* Pd3InSnSe2 [R-3m]: PBEsol+DMFT largest lasting moment of a d shell in the paramagnet 0.028 μB, largest instantaneous moment of a d shell 0.758 μB, mass enhancement of the quasiparticles 1.025
* MnLiCsTe₂ [I4̄m2], +0.8% biaxial strain in the (001) plane: PBEsol+DMFT (remark: not the ground state) largest lasting moment of a d shell in the paramagnet 4.817 μB, largest instantaneous moment of a d shell 4.836 μB